Relaxed structures from a DFT study of Hf on Mo's site in a stack of amorphous Al2O3 between Mo(110) electrodes with 6.2 more O per nm²

They can include metastable forms and reference structures, such as a clean host or a free molecule. Learned potentials proposed many of the starting structures, and made any amorphous part.

A periodic cell (Al66HfMo79O113), relaxed in r2SCAN:
259
Lattice="10.3305 0 0 -0.961 10.8722 0 -0.2995 -0.2662 28.168" pbc="T T T"
Mo 1.63 2.454 0.014
Mo 9.39 2.975 0.024
Mo 6.517 3.828 0.015
Mo 8.813 5.828 0.029
Mo 6.905 1.123 0.115
Mo 4.268 1.678 0.113
Mo 1.067 5.282 0.104
Mo 3.438 9.939 0.061
Mo 0.838 10.616 0.094
Mo 3.59 7.248 0.184
Mo -0.434 9.575 2.126
Mo 7.286 10.181 2.132
Mo 2.963 0.725 2.219
Mo 7.961 2.029 2.218
Mo 2.694 3.448 2.178
Mo 7.709 4.794 2.193
Mo 5.084 5.451 2.244
Mo 2.445 6.154 2.217
Mo -0.208 6.891 2.228
Mo 7.471 7.529 2.168
Mo 4.856 8.179 2.196
Mo 0.309 1.404 2.252
Mo 5.337 2.733 2.257
Mo 0.021 4.092 2.25
Mo 2.169 8.885 2.271
Mo 4.64 10.835 2.254
Mo 9.424 0.378 4.414
Mo 1.505 2.421 4.446
Mo 3.909 4.456 4.44
Mo 6.304 6.501 4.409
Mo 1.01 7.873 4.413
Mo 8.686 8.56 4.432
Mo 6.828 1.05 4.467
Mo 4.155 1.729 4.458
Mo 9.182 3.116 4.463
Mo 6.552 3.751 4.462
Mo 1.244 5.159 4.456
Mo 8.928 5.828 4.465
Mo 3.656 7.185 4.454
Mo 6.067 9.22 4.453
Mo 3.443 9.892 4.469
Mo 0.771 10.57 4.455
Mo 2.693 3.414 6.647
Mo 5.072 5.43 6.619
Mo 7.481 7.563 6.631
Mo -0.435 9.574 6.609
Mo 2.966 0.689 6.697
Mo 0.302 1.41 6.662
Mo 8.007 2.058 6.732
Mo 5.401 2.69 6.689
Mo 0.048 4.122 6.709
Mo 7.73 4.815 6.652
Mo 2.446 6.135 6.659
Mo -0.221 6.858 6.709
Mo 4.871 8.141 6.699
Mo 2.219 8.839 6.715
Mo 7.251 10.251 6.745
Mo 5.617 -0.044 6.771
Mo 4.106 1.686 8.842
Mo 3.969 4.284 8.85
Mo 8.829 5.974 8.766
Mo 6.166 6.218 8.766
Mo 0.97 7.972 8.806
Mo 9.746 0.475 8.88
Mo 1.566 2.368 8.895
Mo 9.19 3.32 8.887
Mo 6.614 3.702 8.904
Mo 1.352 5.127 8.853
Mo 8.759 8.741 8.907
Mo 3.529 9.715 8.944
Mo 0.884 10.545 8.881
Mo 6.054 8.857 8.959
Mo 3.578 7.125 9.069
Hf 6.819 0.947 9.364
O -0.303 5.015 10.13
O 7.465 7.42 10.053
O 1.727 6.677 10.235
O 7.191 10.308 10.197
O 4.97 0.397 10.288
O 2.573 1.127 10.261
O -0.071 2.168 10.276
O 2.323 3.864 10.251
O 4.598 5.723 10.26
O 4.544 8.502 10.532
O 6.493 4.149 10.98
Al 0.226 6.537 11.374
O 7.284 1.413 11.528
Al 3.684 0.374 11.618
Al 2.741 3.238 11.817
Al 5.277 5.148 11.833
Al 7.582 7.252 11.826
Al 8.209 -0.067 11.961
Al -0.075 2.172 12.053
Al 7.293 3.061 12.09
O 8.913 6.207 12.149
O 0.441 8.205 12.118
O 4 2.058 12.183
O 9.905 0.446 12.279
O 5.916 6.778 12.314
O 7.993 8.919 12.348
Al 4.61 8.142 12.399
O 1.303 10.464 12.426
O 8.99 3.345 12.539
Al -0.376 9.795 12.515
O 3.67 4.594 12.632
O 3.698 9.912 12.632
O 0.879 5.495 12.694
O 3.07 7.302 12.725
Al 2.016 8.817 12.836
O 1.409 2.735 12.884
O 6.069 3.795 13.335
Al 9.558 4.894 13.359
Al 2.476 5.766 13.388
Al 4.678 2.646 13.695
O 6.596 10.539 13.651
Al 7.767 9.293 14.116
Al 4.78 10.434 14.101
O 5.073 8.566 14.159
O 5.608 1.338 14.314
O -0.819 9.598 14.307
O 8.146 5.338 14.416
O 1.739 8.615 14.553
Al 1.726 3.2 14.755
O 0.065 4.062 14.797
O 3.369 2.468 14.884
Al 6.768 4.309 14.929
O 2.249 5.07 15.015
O 7.416 7.908 15.078
O 7.984 3.029 15.436
O -0.185 6.93 15.431
Al 0.172 8.699 15.497
Al 8.413 6.557 15.61
O 3.697 10.46 15.59
O 5.888 5.825 15.656
Al 5.622 7.682 15.655
Al 2.84 9.003 15.879
Al 4.683 1.455 15.98
O 5.554 3.359 16.102
Al 0.81 5.564 16.105
O 0.956 2.301 16.216
Al 9.601 3.154 16.247
O 3.904 7.689 16.346
O 1.381 9.276 16.819
Al 7.11 2.612 16.925
O 6.343 9.102 17.012
O 9.226 9.106 17.004
O 6.169 1.106 17.093
O -0.44 4.702 17.149
Al 5.573 4.935 17.235
O 8.104 6.636 17.331
O 1.717 6.389 17.436
O 3.479 1.362 17.471
O 8.77 2.114 17.593
Al 1.744 1.704 17.662
Al 7.792 8.336 17.684
O 7.122 4.216 17.805
Al 3.569 6.683 17.774
O 3.862 4.804 17.912
Al 5.701 10.485 17.911
Al 0.219 9.565 18.035
O 5.429 6.622 18.11
Al 8.68 5.228 18.496
O 1.15 0.326 18.619
O 4.189 9.902 18.593
Al 4.167 0.482 18.85
O 1.681 2.974 18.928
Al 1.127 6.813 19.069
Al 2.968 4.153 19.25
O 7.568 0.315 19.302
Al 8.488 1.934 19.327
O 2.959 7.573 19.269
O 0.326 8.539 19.44
O -0.525 6.353 19.493
O 7.579 8.192 19.483
Al 6.273 6.85 19.626
O 9.261 3.775 19.706
O 7.457 5.637 19.907
O 2.17 10.341 19.894
O 5.111 1.345 19.98
O 2.047 5.473 20.031
Al 0.446 3.049 20.195
Al 3.385 9.09 20.158
O -0.346 1.421 20.332
O 7.163 2.723 20.291
Al 9.178 7.862 20.382
Al 1.498 -0.13 20.463
O 3.801 3.503 20.657
Al 6.484 0.388 20.796
O 4.927 6.628 20.751
Al 7.739 4.285 20.944
Al 5.453 2.792 21.045
Al 3.156 6.539 20.968
O 4.757 9.64 21.16
O -0.84 9.81 21.282
O 2.607 8.089 21.676
Al 9.502 0.478 21.842
O 2.001 0.815 21.822
O 1.104 3.536 21.798
O 6.107 4.375 21.867
O 6.926 10.559 21.93
O 6.037 1.518 22.215
Al 2.891 3.786 22.214
O 9.068 7.524 22.178
O 8.871 4.702 22.285
O 3.443 5.476 22.412
Al 5.315 5.904 22.426
O 8.918 2.106 22.453
Al 5.875 9.189 22.462
O 6.263 7.481 22.676
Al -0.36 3.457 22.832
Al -0.991 9.145 23.125
Al 3.005 0.878 23.214
Al 7.379 1.931 23.23
O 3.671 2.573 23.226
Al 8.919 6.132 23.285
Al 2.211 8.53 23.336
O -0.121 0.118 23.482
O 2.839 10.164 23.659
O 0.512 8.559 23.862
O 5.354 9.223 24.171
O 7.106 3.305 24.302
O 0.032 5.778 24.279
O 5.147 5.886 24.318
O 7.927 8.983 24.322
O 0.149 3.013 24.415
O 7.607 6.135 24.44
O 7.395 0.848 24.612
O 2.514 7.294 24.592
Al 6.604 7.688 24.554
Al 0.484 1.249 24.746
O 2.213 1.299 24.763
O 2.565 4.317 24.863
Al 4.129 10.263 24.949
Al 3.493 5.856 25.041
Al 6.454 4.797 25.055
Al 3.542 2.666 25.164
Al 0.693 7.26 25.201
Al 7.531 10.498 25.244
O 4.851 1.131 25.28
Al 0.825 4.451 25.355
Al 6.304 2.144 25.484
O 5.126 3.566 25.723
O 9.913 0.416 25.997
O 1.196 5.977 26.45
O 6.584 7.749 26.445
O -0.37 8.084 26.447
O 4.126 9.44 26.496
O 7.024 5 26.808
O 4.06 5.894 26.756
O 7.302 2.321 26.942
O 0.347 3.493 26.855
O 6.759 10.419 26.906
O 2.974 2.647 26.957
Mo 8.378 7.938 27.875
Mo 5.877 6.377 27.966
Mo 5.673 8.94 27.973
Mo 9.372 0.275 28.076
Mo 3.812 4.254 28.156
Mo 0.685 7.545 28.156

A periodic cell (Al66HfMo79O113), relaxed in r2SCAN:
259
Lattice="10.3305 0 0 -0.961 10.8722 0 -0.2995 -0.2662 28.168" pbc="T T T"
Mo 1.619 2.466 0.015
Mo 9.38 2.98 0.029
Mo 6.506 3.842 0.018
Mo 8.806 5.84 0.03
Mo 6.898 1.131 0.121
Mo 4.259 1.693 0.108
Mo 1.054 5.296 0.104
Mo 3.427 9.95 0.061
Mo 0.829 10.631 0.094
Mo 3.58 7.262 0.181
Mo -0.445 9.589 2.131
Mo 7.274 10.198 2.143
Mo 2.953 0.741 2.222
Mo 7.951 2.045 2.223
Mo 2.686 3.462 2.175
Mo 7.701 4.804 2.196
Mo 5.074 5.468 2.247
Mo 2.437 6.171 2.219
Mo -0.217 6.905 2.229
Mo 7.46 7.545 2.165
Mo 4.846 8.195 2.193
Mo 5.591 -0.02 2.257
Mo 0.301 1.417 2.256
Mo 5.327 2.746 2.261
Mo 0.012 4.106 2.251
Mo 2.162 8.901 2.274
Mo 9.411 0.4 4.428
Mo 1.494 2.438 4.442
Mo 6.295 6.527 4.406
Mo 1.003 7.894 4.421
Mo 8.676 8.581 4.439
Mo 6.809 1.07 4.486
Mo 4.147 1.749 4.454
Mo 9.178 3.129 4.465
Mo 6.548 3.78 4.459
Mo 3.901 4.472 4.454
Mo 1.241 5.174 4.456
Mo 8.921 5.852 4.461
Mo 3.648 7.204 4.46
Mo 6.056 9.238 4.453
Mo 3.436 9.909 4.464
Mo 0.767 10.591 4.462
Mo 7.738 4.854 6.638
Mo 5.074 5.455 6.642
Mo 7.472 7.593 6.635
Mo -0.451 9.599 6.623
Mo 2.925 0.69 6.662
Mo 0.283 1.423 6.684
Mo 5.39 2.71 6.702
Mo 2.705 3.417 6.66
Mo 0.053 4.144 6.698
Mo 2.455 6.154 6.668
Mo -0.216 6.881 6.704
Mo 4.86 8.176 6.706
Mo 2.21 8.864 6.725
Mo 5.607 -0.01 6.776
Mo 7.987 2.096 6.753
Mo 7.235 10.284 6.766
Mo 8.86 5.985 8.749
Mo 4.001 1.489 8.842
Mo 6.175 6.299 8.781
Mo 0.962 7.992 8.815
Mo 9.693 0.451 8.893
Mo 1.563 2.417 8.915
Mo 9.219 3.321 8.879
Mo 6.714 3.873 8.939
Mo 3.991 4.274 8.86
Mo 1.371 5.148 8.851
Mo 8.757 8.711 8.887
Mo 0.878 10.558 8.926
Mo 5.99 8.952 8.975
Mo 3.496 9.796 8.967
Mo 3.607 7.11 9.065
Hf 6.75 1.116 9.455
O 5.228 2.751 9.9
O -0.291 5.017 10.12
O 7.471 7.454 10.061
O 2.358 3.908 10.234
O 1.727 6.69 10.223
O 7.028 10.42 10.217
O -0.09 2.166 10.27
O 4.626 5.736 10.261
O 2.479 1.413 10.492
O 4.489 8.513 10.511
O 6.735 4.426 11.034
Al 0.222 6.496 11.373
Al 3.608 0.247 11.534
O 7.221 1.499 11.553
Al 2.79 2.956 11.688
Al 5.301 5.147 11.843
Al 7.578 7.228 11.832
Al 8.162 0.001 11.969
Al -0.039 2.156 12.059
Al 7.337 3.163 12.088
O 0.414 8.156 12.096
O 4.084 1.858 12.225
O 8.917 6.193 12.156
O 9.876 0.442 12.262
O 5.896 6.809 12.321
O 8.01 8.909 12.324
Al 4.584 8.139 12.413
O 1.256 10.395 12.413
Al -0.428 9.745 12.488
O 9.035 3.331 12.551
O 3.701 4.456 12.558
O 3.697 9.878 12.605
O 0.881 5.457 12.675
O 3.066 7.243 12.712
Al 1.977 8.749 12.823
O 1.452 2.693 12.878
O 6.075 3.783 13.319
Al 2.51 5.649 13.307
Al 9.577 4.887 13.367
O 6.571 10.519 13.622
Al 4.698 2.595 13.671
Al 7.753 9.28 14.09
Al 4.753 10.435 14.101
O 5.045 8.568 14.174
O -0.835 9.578 14.294
O 5.656 1.335 14.365
O 8.146 5.321 14.409
O 1.729 8.595 14.544
Al 1.755 3.174 14.73
O 0.084 4.058 14.8
O 3.397 2.442 14.884
Al 6.766 4.293 14.927
O 2.276 5.034 14.972
O 7.404 7.899 15.061
O 7.994 3.021 15.438
O -0.189 6.912 15.418
Al 0.163 8.685 15.485
Al 8.405 6.548 15.598
O 3.669 10.459 15.585
O 5.894 5.821 15.654
Al 5.614 7.677 15.654
Al 2.832 8.988 15.864
Al 4.684 1.452 15.982
O 5.568 3.362 16.113
Al 0.824 5.541 16.071
O 0.966 2.286 16.204
Al 9.613 3.145 16.244
O 3.903 7.687 16.352
O 1.375 9.258 16.81
Al 7.116 2.605 16.925
O 6.343 9.099 17.011
O 9.223 9.1 16.994
O 6.164 1.104 17.113
O -0.43 4.692 17.145
Al 5.583 4.929 17.234
O 8.105 6.631 17.322
O 1.723 6.368 17.418
O 3.48 1.361 17.478
O 8.777 2.105 17.595
Al 1.745 1.696 17.655
Al 7.792 8.33 17.676
O 7.133 4.212 17.811
Al 3.57 6.673 17.768
O 3.87 4.797 17.911
Al 5.705 10.48 17.916
Al 0.216 9.557 18.026
O 5.432 6.617 18.107
Al 8.684 5.22 18.483
O 1.147 0.318 18.614
O 4.194 9.896 18.603
Al 4.172 0.48 18.849
O 1.681 2.966 18.924
Al 1.127 6.801 19.049
Al 2.97 4.145 19.241
O 7.57 0.311 19.31
Al 8.488 1.93 19.327
O 2.955 7.566 19.264
O 0.322 8.53 19.431
O -0.521 6.341 19.484
O 7.582 8.188 19.477
Al 6.274 6.848 19.621
O 9.261 3.771 19.709
O 7.462 5.64 19.908
O 2.168 10.339 19.893
O 5.11 1.342 19.987
O 2.048 5.464 20.024
Al 0.448 3.048 20.19
Al 3.383 9.087 20.152
O -0.343 1.418 20.334
O 7.164 2.72 20.295
Al 9.179 7.846 20.37
Al 1.494 -0.126 20.457
O 3.803 3.501 20.653
O 4.927 6.631 20.749
Al 6.481 0.387 20.799
Al 7.743 4.284 20.939
Al 5.455 2.792 21.042
Al 3.153 6.538 20.959
O 4.75 9.64 21.166
O -0.838 9.813 21.286
O 2.606 8.086 21.675
Al 9.499 0.477 21.841
O 1.999 0.817 21.821
O 1.104 3.536 21.795
O 6.109 4.376 21.867
O 6.922 10.559 21.937
O 6.033 1.521 22.221
Al 2.891 3.787 22.204
O 9.067 7.522 22.173
O 8.87 4.701 22.287
O 3.441 5.477 22.41
Al 5.313 5.906 22.42
O 8.917 2.106 22.455
Al 5.87 9.189 22.462
O 6.259 7.483 22.68
Al -0.359 3.455 22.826
Al -0.993 9.145 23.116
Al 3.001 0.882 23.213
Al 7.376 1.937 23.231
O 3.664 2.58 23.231
Al 8.915 6.134 23.283
Al 2.209 8.534 23.331
O -0.129 0.119 23.487
O 2.837 10.168 23.662
O 0.509 8.564 23.861
O 5.352 9.226 24.176
O 7.104 3.31 24.306
O 0.027 5.787 24.284
O 5.144 5.892 24.32
O 7.927 8.983 24.323
O 0.147 3.019 24.414
O 7.605 6.139 24.444
O 7.39 0.854 24.616
O 2.511 7.301 24.595
Al 6.602 7.692 24.552
Al 0.481 1.253 24.744
O 2.21 1.302 24.765
O 2.559 4.327 24.872
Al 4.128 10.269 24.95
Al 3.49 5.863 25.038
Al 6.45 4.803 25.053
Al 3.535 2.674 25.161
Al 0.688 7.27 25.199
Al 7.533 10.503 25.236
O 4.846 1.136 25.294
Al 0.818 4.459 25.354
Al 6.299 2.151 25.485
O 5.12 3.573 25.722
O 9.91 0.424 26
O 6.581 7.758 26.449
O -0.376 8.095 26.45
O 1.188 5.99 26.457
O 4.124 9.452 26.503
O 7.014 5.009 26.812
O 4.051 5.903 26.759
O 7.29 2.331 26.949
O 0.334 3.506 26.857
O 6.759 10.427 26.907
O 2.964 2.659 26.958
Mo 8.37 7.95 27.876
Mo 5.869 6.388 27.968
Mo 5.668 8.953 27.975
Mo 9.364 0.285 28.074
Mo 3.807 4.262 28.155
Mo 0.679 7.559 28.155
